Calculated properties

(001)-oriented Sr<sub>3</sub>MgRh<sub>3</sub> surface in Cmcm, top layer half a plane of SrRh, then Sr; r²SCAN; tensile surface stress averaged over directions -0.4 N/m
(110)-oriented Ag<sub>2</sub>BeGeS<sub>4</sub> surface in I-4, top layer half a plane of AgBe, then S, from the bulk band edges; HSE06; ionization energy 6.43 eV